First-principles data

amorphous InGaZnO4, O atom (of a hydroxyl; neighbours Ga at 1.98 Å (which has 5 O), In at 2.21 Å (5 O), In at 2.54 Å (6 O); H at 0.975 Å; 0.98 Å from the defect) at interstitial H (charge +1; as a hydroxyl; nearest metals Ga at 2.5 Å, In at 2.7 Å, In at 2.8 Å, Ga at 3.1 Å and In at 3.1 Å) | LAK ΔSCF on r2SCAN geometries (remark: a learned potential made the glass; without the cell's charged background, about 0.2 eV higher per unit of positive charge) | core-level O 1s binding-energy shift (relative to its element's mean in the defect-free film): 2.13 eV